Relaxed structures from a DFT study of interstitial B in Ge4SeS3 (P-1)

They can include metastable forms and reference structures, such as a clean host or a free molecule. Learned potentials proposed many of the starting structures, and made any amorphous part.

A periodic cell (BGe32S24Se8, charge -2, net moment 1 μB), relaxed in HSE06 with forces of up to 0.13 eV/Å left:
65
Lattice="2.3529 -11.3034 -0.0003 -11.5463 -0.0593 -0.0006 -3.515 2.8268 -10.6645" pbc="T T T"
Ge -6.844 -7.408 -9.473
Ge -1.111 -7.379 -9.451
Ge -2.269 -1.744 -9.51
Ge -11.487 1.038 -9.479
Ge -10.324 -4.628 -9.379
Ge -4.516 -4.625 -9.4
Ge -8.063 -1.743 -9.447
S -13.873 0.62 -9.35
Ge -5.737 1.108 -9.437
S -9.239 -7.855 -9.122
S -12.7 -5.027 -9.073
S -6.9 -5.005 -9.065
S -10.422 -2.209 -9.088
S -4.626 -2.183 -9.119
S -8.12 0.668 -9.096
S -3.471 -7.804 -9.017
S -10.98 0.639 -7.092
S -5.187 0.663 -7.117
Se -0.583 -7.759 -6.992
S -9.752 -5.041 -7.039
S -3.996 -5.013 -7.005
Se -7.533 -2.136 -6.968
Se -1.794 -2.09 -6.99
Se -6.369 -7.786 -6.945
Ge -2.799 1.013 -6.907
Ge -9.609 -7.456 -6.753
Ge -5.014 -1.723 -6.765
Ge -7.39 -4.662 -6.71
Ge -1.639 -4.63 -6.681
Ge -10.849 -1.736 -6.719
Ge -8.607 0.996 -6.722
Ge -3.844 -7.409 -6.622
S -0.938 -9.862 -4.375
Ge -10.01 -9.488 -3.985
Ge -7.636 -6.895 -3.955
Ge -11.145 -3.898 -3.984
Ge -5.134 -3.91 -4.007
Ge -8.886 -1.085 -3.964
Ge -3.218 -1.008 -3.955
Ge -2.023 -6.83 -3.798
Se -11.035 -6.417 -3.753
Se -12.191 -0.738 -3.804
Ge -4.055 -9.432 -3.704
Se -5.147 -6.433 -3.712
S -2.808 -3.712 -3.688
S -8.747 -3.505 -3.69
Se -6.381 -0.67 -3.729
S -7.382 -9.225 -3.615
B -2.04 -8.905 -3.319
S -5.755 -3.538 -1.654
S 1.035 -9.122 -1.649
S -8.092 -6.361 -1.618
S -0.039 -3.494 -1.637
S -9.285 -0.684 -1.616
S -3.561 -0.56 -1.599
S -2.364 -6.281 -1.476
S -4.689 -9.136 -1.433
Ge -8.154 -3.94 -1.384
Ge -2.465 -3.861 -1.382
Ge -7.085 -9.551 -1.31
Ge -1.431 -9.411 -1.343
Ge -10.485 -6.798 -1.314
Ge -11.652 -1.136 -1.313
Ge -5.865 -1.121 -1.284
Ge -4.722 -6.71 -1.193

A periodic cell (BGe32S24Se8, charge -3), relaxed in HSE06 with forces of up to 0.15 eV/Å left:
65
Lattice="2.3529 -11.3034 -0.0003 -11.5463 -0.0593 -0.0006 -3.515 2.8268 -10.6645" pbc="T T T"
Ge -6.828 -7.399 -9.531
Ge -8.061 -1.736 -9.454
Ge -2.27 -1.738 -9.508
Ge -11.501 1.047 -9.481
Ge -1.108 -7.385 -9.446
Ge -10.328 -4.627 -9.379
Ge -4.495 -4.646 -9.427
S -13.874 0.613 -9.36
Ge -5.733 1.116 -9.446
S -9.272 -7.856 -9.132
S -12.697 -5.034 -9.053
S -6.878 -5.009 -9.086
S -10.419 -2.205 -9.084
S -4.619 -2.175 -9.116
S -8.112 0.671 -9.097
S -3.465 -7.803 -8.995
S -10.978 0.649 -7.089
S -5.205 0.677 -7.121
Se -0.578 -7.759 -6.982
S -9.735 -5.044 -7.047
S -3.999 -5.023 -6.994
Se -7.523 -2.147 -6.975
Se -1.788 -2.097 -6.985
Se -6.359 -7.79 -6.945
Ge -2.817 1.014 -6.868
Ge -9.598 -7.468 -6.772
Ge -5.007 -1.71 -6.768
Ge -7.37 -4.676 -6.729
Ge -1.649 -4.64 -6.652
Ge -10.848 -1.722 -6.711
Ge -8.594 1.006 -6.703
Ge -3.851 -7.42 -6.589
S -0.974 -9.87 -4.378
Ge -10.072 -9.49 -4.001
Ge -11.139 -3.911 -3.984
Ge -5.138 -3.895 -3.992
Ge -8.848 -1.073 -3.965
Ge -3.208 -0.981 -3.956
Ge -7.65 -6.896 -3.938
Ge -4.072 -9.395 -3.796
Ge -2.039 -6.876 -3.794
Se -11.011 -6.426 -3.759
Se -12.161 -0.745 -3.82
Se -5.155 -6.42 -3.702
S -2.814 -3.714 -3.683
S -8.744 -3.499 -3.686
Se -6.347 -0.689 -3.736
S -7.421 -9.211 -3.587
B -2.064 -8.937 -3.25
S 1.004 -9.126 -1.66
S -8.092 -6.356 -1.598
S -5.752 -3.54 -1.636
S -0.039 -3.496 -1.642
S -9.259 -0.681 -1.619
S -3.545 -0.552 -1.606
S -4.699 -9.135 -1.461
S -2.371 -6.284 -1.466
Ge -8.155 -3.934 -1.377
Ge -2.47 -3.867 -1.384
Ge -7.078 -9.541 -1.303
Ge -1.463 -9.391 -1.315
Ge -10.494 -6.809 -1.328
Ge -11.631 -1.13 -1.336
Ge -5.844 -1.112 -1.304
Ge -4.728 -6.727 -1.189

A periodic cell (BGe32S24Se8, charge +3), relaxed in DD-RSH-CAM:
65
Lattice="2.3529 -11.3034 -0.0003 -11.5463 -0.0593 -0.0006 -3.515 2.8268 -10.6645" pbc="T T T"
Ge -6.917 -7.505 -9.309
Ge -1.167 -7.343 -9.333
Ge -10.349 -4.609 -9.306
Ge -4.526 -4.624 -9.286
Ge -8.022 -1.807 -9.341
Ge -13.754 -1.739 -9.326
Ge -5.753 1.083 -9.325
S -10.409 -2.183 -9.097
S -4.594 -2.168 -9.066
S -8.125 0.608 -9.075
S -3.55 -7.814 -9.005
S -6.935 -5.071 -9.034
S -12.74 -4.969 -9.011
S -9.406 -7.969 -8.912
S -13.794 0.807 -8.893
B -11.972 1.42 -8.818
S -11.111 0.732 -7.261
S -9.807 -4.986 -6.963
S -5.23 0.652 -6.988
S -3.984 -5.022 -6.913
Se -7.52 -2.178 -6.861
Se -1.801 -2.068 -6.851
Se -6.425 -7.81 -6.838
Se -0.732 -7.665 -6.797
Ge -10.87 -1.65 -6.804
Ge -8.739 0.985 -6.786
Ge -7.418 -4.715 -6.682
Ge -4.997 -1.745 -6.725
Ge -3.878 -7.448 -6.634
Ge -1.596 -4.619 -6.636
Ge -9.765 -7.361 -6.531
Ge -2.913 1.121 -6.517
Ge -5.007 -4.073 -4.303
Ge -8.781 -1.198 -4.151
Ge -4.184 -9.479 -3.889
Ge -7.645 -6.815 -3.928
Ge -1.935 -6.735 -3.91
Ge -11.119 -3.869 -3.908
Ge -3.027 -1.173 -3.936
Ge -9.991 -9.479 -3.786
Se -6.304 -0.792 -3.779
Se -5.108 -6.535 -3.685
Se -10.959 -6.379 -3.669
S -8.641 -3.572 -3.687
S -2.731 -3.569 -3.658
S -1.816 -9.144 -3.594
Se -12.13 -0.7 -3.567
S -7.602 -9.177 -3.471
S -5.531 -3.736 -1.822
Ge -7.823 -3.981 -1.591
S -9.255 -0.709 -1.62
S -4.6 -9.242 -1.501
S 1.029 -9.056 -1.451
S -2.234 -6.38 -1.505
S -8.084 -6.228 -1.479
S 0.039 -3.508 -1.526
Ge -5.736 -1.445 -1.528
S -3.587 -0.701 -1.476
Ge -1.375 -9.467 -1.224
Ge 0.973 -6.624 -1.152
Ge -2.351 -3.965 -1.231
Ge -6.967 -9.528 -1.137
Ge -4.602 -6.812 -1.124
Ge -0.119 -1.144 -1.081
Ge -7.849 -1.859 -0.172

A periodic cell (BGe32S24Se8, charge +2, net moment 1 μB), relaxed in DD-RSH-CAM with forces of up to 0.12 eV/Å left:
65
Lattice="2.3529 -11.3034 -0.0003 -11.5463 -0.0593 -0.0006 -3.515 2.8268 -10.6645" pbc="T T T"
Ge -8.027 -1.812 -9.371
Ge -6.95 -7.51 -9.342
Ge -1.162 -7.36 -9.331
Ge -10.35 -4.62 -9.318
Ge -4.52 -4.622 -9.31
Ge -2.244 -1.639 -9.34
Ge -5.746 1.074 -9.319
S -6.939 -5.078 -9.058
S -10.416 -2.193 -9.117
S -4.611 -2.161 -9.068
S -8.133 0.612 -9.098
S -3.548 -7.819 -9.015
S -12.739 -4.982 -9.021
S -9.443 -7.984 -8.904
S -13.86 0.814 -8.838
B -12.04 1.404 -8.798
S -11.137 0.718 -7.251
S -9.808 -4.989 -6.972
S -5.27 0.646 -6.964
Se -6.434 -7.817 -6.868
S -4.014 -5.017 -6.945
Se -7.513 -2.188 -6.891
Se -1.792 -2.075 -6.88
Se -0.74 -7.662 -6.793
Ge -10.86 -1.663 -6.806
Ge -8.753 0.974 -6.797
Ge -7.411 -4.721 -6.701
Ge -5.006 -1.757 -6.706
Ge -3.894 -7.431 -6.64
Ge -1.633 -4.621 -6.648
Ge -9.771 -7.359 -6.528
Ge -2.959 1.117 -6.477
Ge -5.109 -3.981 -4.132
Ge -8.751 -1.188 -4.055
Ge -3 -1.14 -3.952
Ge -4.141 -9.533 -3.887
Ge -7.637 -6.815 -3.944
Ge -1.933 -6.748 -3.894
Ge -11.092 -3.867 -3.911
Ge -9.934 -9.489 -3.849
Se -5.119 -6.484 -3.692
Se -10.954 -6.379 -3.666
S -8.634 -3.574 -3.658
S -2.785 -3.553 -3.657
Se -6.272 -0.797 -3.702
Se -12.057 -0.715 -3.697
S -1.781 -9.157 -3.577
S -7.549 -9.193 -3.537
S -5.584 -3.667 -1.707
S -9.289 -0.704 -1.591
S -4.608 -9.235 -1.507
S 1.116 -9.082 -1.49
S -2.257 -6.359 -1.509
S -8.054 -6.334 -1.513
Ge -7.902 -4.016 -1.508
S 0.006 -3.47 -1.545
S -3.312 -0.717 -1.539
Ge -2.38 -3.939 -1.256
Ge -5.667 -1.298 -1.337
Ge -1.251 -9.577 -1.223
Ge -6.981 -9.511 -1.185
Ge -4.623 -6.802 -1.155
Ge 1.047 -6.666 -1.163
Ge -0.203 -1.091 -1.192
Ge -7.891 -1.875 -0.12

A periodic cell (BGe32S24Se8, charge +1), relaxed in DD-RSH-CAM:
65
Lattice="2.3529 -11.3034 -0.0003 -11.5463 -0.0593 -0.0006 -3.515 2.8268 -10.6645" pbc="T T T"
Ge -2.397 -1.677 -9.559
Ge -4.686 -4.511 -9.545
Ge -6.867 -7.429 -9.429
Ge -8.066 -1.784 -9.43
Ge -11.487 0.979 -9.373
Ge -5.722 1.039 -9.362
Ge -1.128 -7.329 -9.333
Ge -10.422 -4.652 -9.234
S -4.779 -2.086 -9.176
S -9.215 -7.908 -9.079
S -3.473 -7.833 -9.092
S -7.013 -5.004 -9.084
S -10.449 -2.24 -9.103
S -8.118 0.643 -9.081
S -13.903 0.651 -9.089
S -12.838 -4.973 -8.787
S -4.026 -4.86 -7.216
B -2.208 -4.328 -7.203
Se -1.93 -2.228 -7.046
S -10.978 0.56 -7.018
S -5.207 0.682 -7.014
Se -6.34 -7.782 -6.937
Se -0.573 -7.763 -6.882
S -9.779 -5.068 -6.935
Se -7.626 -2.141 -6.926
Ge -3.835 -7.311 -6.761
Ge -5.095 -1.735 -6.757
Ge -9.593 -7.488 -6.711
Ge -7.417 -4.664 -6.695
Ge -10.873 -1.855 -6.743
Ge -8.586 0.954 -6.711
Ge -2.828 1.006 -6.719
Ge -1.548 -4.65 -5.211
Ge -9.848 -9.588 -4.002
Ge -4.183 -9.467 -3.999
Ge -7.645 -6.843 -3.959
Ge -10.894 -3.912 -4.007
Ge -5.567 -3.817 -3.987
Ge -8.756 -1.313 -3.973
Ge -3.04 -1.043 -4.046
Ge -1.675 -6.788 -3.799
Se -5.154 -6.34 -3.795
Se -12.084 -0.817 -3.788
Se -6.297 -0.68 -3.759
S -7.482 -9.25 -3.702
S -1.766 -9.122 -3.713
Se -10.781 -6.453 -3.679
S -2.998 -3.488 -3.697
S -8.272 -3.681 -3.641
S 0.008 -3.53 -1.653
S -3.431 -0.661 -1.661
S 1.212 -9.198 -1.605
S -4.608 -9.139 -1.636
S -7.935 -6.462 -1.554
S -2.288 -6.287 -1.603
S -5.641 -3.511 -1.569
S -9.198 -0.785 -1.628
Ge -6.99 -9.649 -1.342
Ge -1.173 -9.561 -1.313
Ge -4.722 -6.729 -1.308
Ge -8.029 -3.997 -1.288
Ge -2.368 -3.855 -1.311
Ge -11.567 -1.168 -1.285
Ge -5.794 -1.09 -1.254
Ge -10.303 -6.857 -1.192

A periodic cell (BGe32S24Se8, net moment 1 μB), relaxed in DD-RSH-CAM:
65
Lattice="2.3529 -11.3034 -0.0003 -11.5463 -0.0593 -0.0006 -3.515 2.8268 -10.6645" pbc="T T T"
Ge -4.696 -4.449 -9.599
Ge -2.42 -1.619 -9.588
Ge -6.869 -7.393 -9.455
Ge -8.084 -1.768 -9.46
Ge -11.499 1.023 -9.384
Ge -5.72 1.073 -9.393
Ge -1.126 -7.271 -9.327
Ge -10.442 -4.615 -9.255
S -4.804 -2.036 -9.197
S -9.222 -7.87 -9.087
S -3.463 -7.793 -9.099
S -7.02 -4.975 -9.106
S -10.469 -2.207 -9.113
S -13.919 0.716 -9.11
S -8.121 0.662 -9.102
S -12.844 -4.916 -8.772
S -4.028 -4.773 -7.253
B -2.211 -4.217 -7.2
Se -1.955 -2.14 -7.11
Se -6.335 -7.739 -6.964
S -9.788 -5.036 -6.955
Se -7.637 -2.107 -6.954
S -10.974 0.588 -7.034
S -5.218 0.701 -7.029
Se -0.595 -7.736 -6.873
Ge -3.828 -7.227 -6.765
Ge -5.096 -1.716 -6.766
Ge -9.606 -7.447 -6.701
Ge -7.427 -4.63 -6.709
Ge -10.911 -1.83 -6.749
Ge -8.582 0.991 -6.734
Ge -2.838 1.029 -6.735
Ge -1.684 -4.662 -5.19
Ge -3.84 -9.514 -4.057
Ge -9.85 -9.549 -3.989
Ge -1.896 -6.894 -3.973
Ge -7.669 -6.812 -3.992
Ge -11.01 -3.974 -4.005
Ge -5.51 -3.828 -4.007
Ge -8.825 -1.234 -4.001
Ge -3.218 -0.834 -3.983
Se -5.176 -6.341 -3.805
Se -12.192 -0.776 -3.825
Se -6.338 -0.747 -3.761
S -1.43 -9.58 -3.741
S -7.46 -9.213 -3.732
Se -10.906 -6.495 -3.729
S -8.477 -3.62 -3.69
S -3.048 -3.437 -3.724
S -4.481 -9.161 -1.717
S -2.332 -6.254 -1.67
S -0.07 -3.497 -1.696
S -9.247 -0.751 -1.656
S 1.273 -9.203 -1.592
S -8.012 -6.409 -1.601
S -5.737 -3.543 -1.6
S -3.445 -0.774 -1.551
Ge -6.897 -9.613 -1.406
Ge -1.14 -9.64 -1.367
Ge -2.464 -3.856 -1.372
Ge -11.642 -1.129 -1.351
Ge -10.375 -6.847 -1.265
Ge -4.672 -6.761 -1.327
Ge -8.129 -3.97 -1.338
Ge -5.832 -1.129 -1.243

A periodic cell (BGe32S24Se8, charge -1), relaxed in DD-RSH-CAM:
65
Lattice="2.3529 -11.3034 -0.0003 -11.5463 -0.0593 -0.0006 -3.515 2.8268 -10.6645" pbc="T T T"
Ge -4.708 -4.439 -9.604
Ge -2.432 -1.64 -9.6
Ge -6.873 -7.401 -9.458
Ge -8.097 -1.772 -9.468
Ge -11.497 1.014 -9.393
Ge -5.716 1.064 -9.393
Ge -1.122 -7.263 -9.319
Ge -10.48 -4.628 -9.245
S -4.814 -2.03 -9.2
S -9.214 -7.887 -9.068
S -3.458 -7.794 -9.083
S -7.034 -4.98 -9.098
S -10.487 -2.225 -9.108
S -13.919 0.704 -9.115
S -8.114 0.657 -9.089
S -12.869 -4.929 -8.711
S -4.079 -4.762 -7.259
B -2.252 -4.234 -7.132
Se -1.983 -2.147 -7.107
Se -6.337 -7.759 -6.963
Se -7.649 -2.125 -6.952
S -10.967 0.586 -7.037
S -5.209 0.699 -7.028
Se -0.614 -7.76 -6.868
S -9.792 -5.027 -6.947
Ge -3.851 -7.193 -6.764
Ge -9.636 -7.439 -6.662
Ge -7.426 -4.644 -6.705
Ge -10.94 -1.836 -6.733
Ge -5.098 -1.725 -6.742
Ge -8.57 0.966 -6.719
Ge -2.825 1.007 -6.742
Ge -1.713 -4.627 -5.108
Ge -3.685 -9.352 -4.099
Ge -11.038 -3.91 -4.111
Ge -9.822 -9.55 -3.991
Ge -2.089 -6.862 -3.978
Ge -7.689 -6.833 -3.965
Ge -5.617 -3.713 -3.98
Ge -8.76 -1.394 -4.005
Ge -3.23 -0.839 -3.987
S -1.311 -9.635 -3.765
Se -10.983 -6.486 -3.77
Se -5.223 -6.26 -3.797
Se -12.187 -0.769 -3.832
Se -6.31 -0.7 -3.768
S -7.419 -9.247 -3.742
S -8.226 -3.745 -3.687
S -3.056 -3.424 -3.648
S -4.431 -9.111 -1.767
S -2.39 -6.223 -1.681
S -0.079 -3.506 -1.737
S -9.221 -0.811 -1.675
S 1.302 -9.195 -1.599
S -8.02 -6.451 -1.582
S -5.696 -3.512 -1.548
S -3.448 -0.756 -1.543
Ge -6.842 -9.657 -1.442
Ge -1.111 -9.619 -1.402
Ge -2.464 -3.824 -1.365
Ge -11.627 -1.17 -1.371
Ge -10.399 -6.833 -1.334
Ge -4.706 -6.734 -1.333
Ge -8.09 -3.992 -1.345
Ge -5.835 -1.097 -1.266

A periodic cell (BGe32S24Se8, charge -2, net moment 1 μB), relaxed in DD-RSH-CAM with forces of up to 0.13 eV/Å left:
65
Lattice="2.3529 -11.3034 -0.0003 -11.5463 -0.0593 -0.0006 -3.515 2.8268 -10.6645" pbc="T T T"
Ge -6.844 -7.407 -9.486
Ge -1.111 -7.378 -9.457
Ge -8.066 -1.742 -9.456
Ge -2.271 -1.744 -9.52
Ge -11.487 1.039 -9.485
Ge -10.324 -4.63 -9.383
Ge -4.512 -4.628 -9.405
S -13.878 0.623 -9.353
Ge -5.737 1.108 -9.443
S -9.241 -7.854 -9.125
S -12.703 -5.025 -9.079
S -6.9 -5.003 -9.071
S -10.425 -2.21 -9.092
S -4.629 -2.183 -9.126
S -8.123 0.671 -9.101
S -3.473 -7.803 -9.017
S -10.978 0.641 -7.092
S -5.189 0.664 -7.116
Se -0.584 -7.755 -6.989
S -9.751 -5.041 -7.037
S -3.998 -5.015 -7.001
Se -7.535 -2.133 -6.968
Se -1.797 -2.088 -6.993
Se -6.371 -7.783 -6.947
Ge -2.802 1.015 -6.908
Ge -5.01 -1.724 -6.763
Ge -9.603 -7.458 -6.749
Ge -7.387 -4.663 -6.709
Ge -1.638 -4.632 -6.678
Ge -10.848 -1.736 -6.716
Ge -8.604 0.996 -6.719
Ge -3.841 -7.412 -6.613
S -0.938 -9.864 -4.372
Ge -10.008 -9.489 -3.986
Ge -7.639 -6.895 -3.962
Ge -11.149 -3.893 -3.989
Ge -5.132 -3.908 -4.015
Ge -8.89 -1.083 -3.969
Ge -3.219 -1.016 -3.953
Ge -2.025 -6.821 -3.801
Se -11.034 -6.416 -3.755
Se -12.187 -0.743 -3.803
Ge -4.065 -9.432 -3.711
Se -5.145 -6.435 -3.71
S -2.801 -3.712 -3.692
S -8.75 -3.504 -3.692
Se -6.381 -0.672 -3.731
S -7.387 -9.229 -3.615
B -2.041 -8.905 -3.318
S -5.751 -3.54 -1.653
S 1.04 -9.125 -1.644
S -8.091 -6.362 -1.616
S -0.038 -3.496 -1.632
S -9.281 -0.684 -1.613
S -3.556 -0.563 -1.591
S -2.363 -6.28 -1.475
S -4.689 -9.136 -1.432
Ge -8.154 -3.939 -1.38
Ge -2.465 -3.859 -1.377
Ge -7.087 -9.551 -1.301
Ge -1.425 -9.413 -1.335
Ge -10.484 -6.798 -1.305
Ge -11.648 -1.137 -1.3
Ge -5.863 -1.122 -1.275
Ge -4.724 -6.71 -1.18

A periodic cell (BGe32S24Se8, charge -3), relaxed in DD-RSH-CAM with forces of up to 0.15 eV/Å left:
65
Lattice="2.3529 -11.3034 -0.0003 -11.5463 -0.0593 -0.0006 -3.515 2.8268 -10.6645" pbc="T T T"
Ge -6.828 -7.398 -9.539
Ge -1.108 -7.384 -9.453
Ge -8.063 -1.735 -9.462
Ge -2.272 -1.739 -9.517
Ge -11.5 1.049 -9.486
Ge -5.733 1.118 -9.452
Ge -4.49 -4.65 -9.43
Ge -10.329 -4.629 -9.383
S -13.879 0.615 -9.362
S -9.274 -7.853 -9.134
S -12.701 -5.032 -9.058
S -6.879 -5.007 -9.09
S -10.422 -2.205 -9.088
S -4.621 -2.176 -9.122
S -8.114 0.674 -9.104
S -3.469 -7.801 -8.998
S -10.976 0.651 -7.089
S -5.207 0.678 -7.121
Se -0.578 -7.756 -6.98
S -9.735 -5.044 -7.045
S -4.002 -5.024 -6.989
Se -7.526 -2.144 -6.975
Se -1.791 -2.096 -6.987
Se -6.361 -7.787 -6.943
Ge -2.817 1.013 -6.872
Ge -9.594 -7.469 -6.767
Ge -5.004 -1.712 -6.766
Ge -7.367 -4.677 -6.727
Ge -10.846 -1.723 -6.708
Ge -8.59 1.005 -6.701
Ge -3.849 -7.421 -6.581
Ge -1.648 -4.644 -6.648
S -0.977 -9.871 -4.377
Ge -10.067 -9.492 -4.003
Ge -11.144 -3.905 -3.989
Ge -5.137 -3.891 -4.001
Ge -8.853 -1.07 -3.971
Ge -3.207 -0.99 -3.958
Ge -7.653 -6.896 -3.944
Ge -4.083 -9.399 -3.801
Ge -2.039 -6.865 -3.798
Se -11.01 -6.426 -3.763
Se -12.156 -0.751 -3.818
Se -5.154 -6.422 -3.699
S -2.808 -3.711 -3.686
S -8.748 -3.497 -3.688
Se -6.346 -0.691 -3.738
S -7.425 -9.214 -3.586
B -2.065 -8.934 -3.253
S 1.009 -9.128 -1.656
S -8.092 -6.356 -1.596
S -5.749 -3.543 -1.634
S -0.038 -3.499 -1.636
S -9.255 -0.681 -1.616
S -3.54 -0.556 -1.601
S -4.697 -9.137 -1.459
S -2.37 -6.283 -1.464
Ge -8.156 -3.932 -1.372
Ge -2.47 -3.864 -1.378
Ge -7.079 -9.541 -1.294
Ge -1.455 -9.395 -1.311
Ge -10.494 -6.808 -1.32
Ge -11.627 -1.131 -1.322
Ge -5.842 -1.114 -1.294
Ge -4.729 -6.727 -1.175

A periodic cell (BGe32S24Se8, charge +2, atomic moments summing to 0.6 μB), relaxed in r2SCAN+rVV10 with forces of up to 0.22 eV/Å left:
65
Lattice="2.3529 -11.3034 -0.0003 -11.5463 -0.0593 -0.0006 -3.515 2.8268 -10.6645" pbc="T T T"
Ge -1.062 -7.436 -9.371
Ge -6.825 -7.33 -9.341
Ge -10.332 -4.615 -9.314
Ge -2.333 -1.833 -9.341
Ge -8.102 -1.741 -9.335
Ge -11.466 0.991 -9.306
Ge -5.748 1.056 -9.311
S -9.194 -7.85 -9.068
S -3.453 -7.813 -9.124
S -12.725 -5.071 -9.096
S -13.886 0.538 -9.053
S -10.491 -2.203 -9.023
S -8.138 0.694 -9.022
S -4.833 -2.302 -8.906
S -6.898 -4.815 -8.842
B -5.084 -4.218 -8.791
S -4.178 -4.904 -7.231
S -9.868 -5.036 -6.951
S -5.204 0.699 -6.96
Se -6.385 -7.768 -6.879
Se -0.557 -7.823 -6.89
Se -1.829 -2.145 -6.867
S -10.955 0.609 -6.94
Ge -3.91 -7.292 -6.811
Ge -1.791 -4.651 -6.786
Se -7.684 -2.053 -6.799
Ge -9.601 -7.444 -6.709
Ge -2.804 0.958 -6.692
Ge -10.84 -1.812 -6.649
Ge -8.57 0.999 -6.645
Ge -7.554 -4.568 -6.475
Ge -5.175 -1.676 -6.53
Ge -9.724 -9.663 -4.132
Ge -1.803 -6.804 -4.047
Ge -4.15 -9.48 -3.923
Ge -7.603 -6.817 -3.943
Ge -11.1 -3.911 -3.894
Ge -5.345 -3.804 -3.866
Ge -8.884 -1.123 -3.888
Ge -3.045 -1.124 -3.935
S -7.394 -9.235 -3.662
S -1.694 -9.192 -3.673
Se -10.877 -6.468 -3.71
Se -5.117 -6.328 -3.7
Se -12.075 -0.858 -3.692
Se -6.363 -0.68 -3.661
S -8.736 -3.536 -3.588
S -2.955 -3.511 -3.55
S 1.357 -9.278 -1.704
S -2.343 -6.324 -1.581
Ge -0.968 -9.638 -1.512
S -4.59 -9.15 -1.548
S -7.924 -6.386 -1.535
S -5.833 -3.458 -1.5
S -0.018 -3.549 -1.511
S -9.218 -0.73 -1.507
S -3.473 -0.666 -1.507
Ge -6.982 -9.611 -1.256
Ge -10.284 -6.97 -1.34
Ge -4.804 -6.77 -1.195
Ge -8.204 -3.943 -1.231
Ge -2.391 -3.828 -1.192
Ge -11.588 -1.173 -1.153
Ge -5.914 -1.044 -1.163
Ge -0.93 -7.505 -0.109
